Simulation summary

r²SCAN+SOC gives Pt2Ge2TeS [P21] a me* of 0.38 m_0.
r²SCAN+rVV10 predicts that trigonal GeSSe [#164] (remark: doubtful: the gap is so narrow that the bands may be inverted) has a me* of 0.31 m_0.
PBEsol predicts that monoclinic Ba3Ca2SnS6 [#5] has a me* of 0.47 m_0.
r²SCAN+D3(BJ) gives trigonal AlBiCl6 [#149] a me* of 1.40 m_0.
r²SCAN gives Cs4Si2AsP3 [Cm] a me* of 0.57 m_0.
LAK predicts that tetragonal BeCd3Se4 [#121] has a me* of 0.16 m_0.
r²SCAN predicts that orthorhombic zinc metatitanate [#36] (remark: doubtful) has a me* of 2.23 m_0.
TASK predicts that cubic LiZrRuSb [#216] has a me* of 0.50 m_0.
PBEsol+D3(BJ) predicts that trigonal ordered AlAs0.75Sb0.25 [#156] has a me* of 0.16 m_0.
TM gives monoclinic Y4Te3Se3S [#5] a me* of 0.49 m_0.
LDA predicts that tetragonal K2LiOCl [#123] has a me* of 0.44 m_0.
r²SCAN predicts that GeSi9 [R3m] has a me* of 0.26 m_0.
PBEsol gives monoclinic Cs2Li2PtO4 [#12] a me* of 1.69 m_0.
TASK gives tetragonal GaAsS4 [#82] a me* of 0.96 m_0.
LMBJ gives LuScTa2O8 [C2] (remark: doubtful) a me* of 2.15 m_0.
EV93 gives CuCNTe [R3m] a me* of 0.71 m_0.
r²SCAN+D3(BJ) gives monoclinic VOCl2Br [#12] (remark: doubtful) a me* of 2.11 m_0.
LDA (VWN) predicts that hexagonal AsTeCl [#186] has a me* of 0.18 m_0.
MS1 gives cubic CsRbS [#216] a me* of 0.38 m_0.
r²SCAN+rVV10 gives trigonal Hf2TiS3Se3 [#156] a me* of 0.97 m_0.
SCAN gives rhombohedral CdIn2SnO6 [#148] a me* of 0.20 m_0.
AM05 predicts that monoclinic Sn2HfSiO8 [#12] has a me* of 0.31 m_0.
HSE06 predicts that rhombohedral Cd2Zn3Se3Te2 [#160] has a me* of 0.12 m_0.
PBEsol predicts that Cd2Sc3InO8 [R-3m] has a me* of 0.31 m_0.
r²SCAN gives rhombohedral ZnAlSbTe [#160] a me* of 0.14 m_0.
MS2 gives cubic TiAuAl [#216] a me* of 0.55 m_0.
r²SCAN gives SnGeSi4 [Imm2] a me* of 0.29 m_0.
HSE06 predicts that orthorhombic MgHg3S2Te2 [#38] has a me* of 0.06 m_0.
mTASK gives tetragonal Ag2CuAsS4 [#82] a me* of 0.22 m_0.
r²SCAN+D3(BJ)-ATM predicts that CsVOBr2Cl2 [C2] (remark: doubtful) has a me* of 4.76 m_0.
LDA gives cubic Sr2TiPbO6 [#225] a me* of 0.38 m_0.
rMGGAC gives hexagonal RbAlSi [#194] a me* of 0.31 m_0.